First-principles data

At the HSE06+D3 level, H3S2 [P1, No. 1] shows a lowest Γ-point phonon frequency excluding acoustic modes (imaginary reported as negative) of 40.91 cm^-1.
According to DFT-HSE06, Cd5ZnS4Te2 [P3m1, No. 156] has a formation energy per atom of -0.65 eV/atom.
At the DFT-r2SCAN level, Sc2Rh2TeS [P-4m2, No. 115] (remark: doubtful: the gap is so narrow that the bands may be crossed or inverted) shows a calculated E_gap of 0.13 eV.
At the DFT-r2SCAN level, CsCl-type BaTe (at p = 3 GPa) (remark: without LO-TO splitting) shows a highest optical phonon frequency at Γ of 86 cm^-1.
At the optB88-vdW level, LaAu3Cu2 [P6/mmm, No. 191] (remark: doubtful: it includes the strain energy of another functional's geometry) shows a formation energy per atom of -0.33 eV/atom.
At the r2SCAN+D3(BJ)-ATM level, Ti4AgAl3 [I4/mmm, No. 139] shows a formation energy per atom of -0.33 eV/atom.
According to DFT-r2SCAN, In2GaTe2Se [P-3m1] has a formation energy per atom of -0.38 eV/atom.
According to DFT-HSE06, RhCo4 [I4/m] has an average DOS within approximately ±0.4 eV of the Fermi level of 0.461 states/eV per atom, a spin polarization around the Fermi energy of -47.44 % and a maximum site-projected spin moment of 2.086 μB.
At the DFT-HSE06 level, Zr2Pt2GeSn [R3m, No. 160] shows a calculated E_gap of 1.39 eV.
According to DFT-PBEsol, MoN2 [P-6m2, No. 187] has a cell volume per atom of 9.3 Å^3/atom.
At the SevenNet-0 (machine-learned potential) level, TaGa2Al3 [P-4m2] (remark: without LO-TO splitting) shows a highest optical phonon frequency at Γ of 304 cm^-1.
At the SevenNet-l3i5+D3(BJ) (machine-learned potential) level, SO3 [P21/c, No. 14] (+1.5% shear, axes [001] and [010]) shows an energy relative to the unstrained structure of 0.057 meV per atom and a σ_shear of 0.089 GPa.
According to evGW0@r2SCAN, Ag2CdSnSTe3 [Cm, No. 8] (-2% [010] uniaxial strain) has a calculated E_gap of 0.52 eV.
According to DFT-r2SCAN, GaAl2P3 [I-4m2] (+2.4% uniaxial strain along [001]) has a ⟨ε⊥⟩ of -0.737 %.
At the PET-OMat-S (machine-learned potential) level, TiFeNiAl [F-43m, No. 216] shows a speed of sound (longitudinal, polycrystalline) of 6.241 km/s, a polycrystalline shear wave velocity of 3.044 km/s and an elastic-constant Debye temperature TD of 438.4 K.
At the DFT-PBEsol level, Ba2RuGaO6 [Fm-3m] (remark: not the ground state) shows a G_VRH of 89.12 GPa, a Young's modulus (Voigt–Reuss–Hill average) of 226.8 GPa, a second-order elastic constant C11 of 257.3 GPa, a second-order elastic constant C12 of 120.5 GPa, a second-order elastic constant C44 of 106.4 GPa and a maximum site-projected spin moment of 1.555 μB.
At the DFT-PBEsol level, In4Al3As2Sb5 [R3m, No. 160] (ε = +3% along [0001], all other strain components zero) shows an energy relative to the unstrained structure of 7.895 meV per atom and a σ (uniaxial, tension positive) of 2.721 GPa.
According to DFT-PBEsol, Mg3RhCu2 [P4/mmm, No. 123] has a ρ_calc of 5.606 g/cc, a mean distance to the closest neighbouring atom of 2.680 Å, a lattice parameter a of 3.120 Å, a unit cell dimension c of 9.218 Å and a mean Cu-site bond distance (CN = 14) of 2.878 Å.
According to DFT-r2SCAN, Ba2HgP2 [I4/mmm, No. 139] (remark: without LO-TO splitting) has a highest optical phonon frequency at Γ of 338 cm^-1.
According to DFT-r2SCAN, MgCo3Al2 [P4/mmm] has an average DOS within approximately ±0.2 eV of the Fermi level of 0.306 states/eV per atom, a Drude plasma energy ħω_p averaged over directions of 4.489 eV, an in-plane Drude plasma frequency of 4.695 eV, an intraband plasma frequency ωp (E ∥ c) of 4.043 eV, a directionally averaged resistivity–mean free path product of 13.82 10⁻¹⁶ Ω m² and a basal-plane ρλ of 12.56 10⁻¹⁶ Ω m².
According to r2SCAN+rVV10, Ge2S3Te [P3m1, No. 156] has a formation energy per atom of -0.20 eV/atom.
At the DFT-r2SCAN level, LiBiCl6 [P312, No. 149] shows a calculated min. direct gap of 0.742 eV.
At the HSE03 level, Pd2Cd3 [P-3m1, No. 164] shows an average DOS within approximately ±0.2 eV of the Fermi level of 0.301 states/eV per atom.
According to DFT-HSE06, MgY2Cu [P4mm, No. 99] (remark: doubtful: it includes the strain energy of another functional's geometry) has a formation energy per atom of -0.05 eV/atom.
According to DFT-PBEsol, Cu3Sn [I4/mmm, No. 139] (in the Cu3Ge lattice) has a room-temperature resistivity of 3.3 μΩ-cm. In experiments on unstrained Cu3Sn (phase not stated), the resistivity is 8.93 μΩ cm (298 K).
At the LDA (VWN) level, Hf4CN [Cmmm, No. 65] shows an average DOS within approximately ±0.2 eV of the Fermi level of 0.507 states/eV per atom.
At the r2SCAN+rVV10 level, Mo2S3Te [Pm, No. 6] (remark: doubtful: it includes the strain energy of another functional's geometry) shows a formation energy per atom of -0.84 eV/atom.
According to DFT-r2SCAN, NiPd2In3 [P-3m1, No. 164] has a ρ_calc of 10.18 g/cc, a mean distance to the closest neighbouring atom of 2.770 Å, a lattice parameter a of 4.545 Å, a unit cell dimension c of 5.616 Å and a mean Ni-site bond distance (CN = 8) of 2.777 Å.
According to PBEsol+DMFT, Rh2Ni3 [Immm, No. 71] has a max. long-lived d moment (PM state) of 0.252 μB, a max. instantaneous d moment of 1.265 μB and a quasiparticle mass renormalization of 1.666.
According to DFT-r2SCAN, LaPdZnSi2 [I-4m2, No. 119] has an average DOS within approximately ±0.2 eV of the Fermi level of 0.240 states/eV per atom.
At the DFT-PBEsol level, Ag3InGa2Te6 [C2] shows a bulk modulus of 47 GPa.
At the DFT-r2SCAN level, Ta2Mo3Ni [R-3m, No. 166] (remark: doubtful: two programs disagree under PBEsol) shows a ρ_calc of 12.40 g/cc.